Simulation summary

formula	space group	theory	reflectance (450 nm) [%]	reflectance (550 nm) [%]	reflectance (633 nm) [%]	reflectance (650 nm) [%]
SrPd4In2Ga	R-3m	r2SCAN meta-GGA	39	57	69	70